HSE run on cubic gallium arsenide, Se dopant on an As site paired with an As-site vacancy (Se_As–V_As), spin state with total moment 0 μB for defect charge +2 and 1 μB for defect charge +1 (remark: one charge is never the lowest (negative U); the pair isn't bound at some charges; such energies were too low in their lab check) finished: vertical emission energy for radiative capture of an electron by the defect in charge state +2 = 0.23 eV, vertical photoionisation energy for electron release from charge state +1 = 1.33 eV, vertical hole photoionization energy of the defect in charge state +2 = 1.12 eV
r²SCAN run on zinc-blende gallium phosphide, Cu dopant on a Ga site (Cu_Ga), spin state with total moment 1 μB for defect charge -1 and 0 μB for defect charge -2 (remark: such energies were too low in their lab check) finished: vertical emission energy for radiative capture of an electron by the defect in charge state -1 = 1.09 eV, vertical photoionisation energy for electron release from charge state -2 = 1.29 eV, Eem for hole capture at q = -2 (vertical, if radiative) = 0.56 eV, vertical hole photoionization energy of the defect in charge state -1 = 0.76 eV
HISS run on α-calcium fluoride, O dopant on a F site (O_F), spin state with total moment 0 μB for defect charge +1 and 1 μB for defect charge 0 (remark: a lower electronic state was found; such values missed their lab check) finished: vertical emission energy for radiative capture of an electron by the defect in charge state +1 = 1.62 eV, vertical hole photoionization energy of the defect in charge state +1 = 8.98 eV
HSE run on tetragonal strontium titanate (I4/mcm), Re dopant on a Ti site (Re_Ti), spin state with total moment 0 μB for defect charge +3 and 1 μB for defect charge +2 (remark: depends on the cell's size; may include a distortion of the host itself; such energies were too low in their lab check) finished: vertical emission energy for radiative capture of an electron by the defect in charge state +3 = 0.33 eV, vertical photoionisation energy for electron release from charge state +2 = 2.23 eV, Eem for hole capture at q = +2 (vertical, if radiative) = 1.13 eV, vertical hole photoionization energy of the defect in charge state +3 = 3.02 eV